Simulation summary

| formula | case | functional | remark | energy relative to the rock salt phase [meV per formula unit] |
|---|---|---|---|---|
| sphalerite-type AlN with Sc occupying 58.3% of the cation sublattice | stress-free, one quasi-random Sc28Al20N48 cell | LDA | not checked against measurements | 334.2 |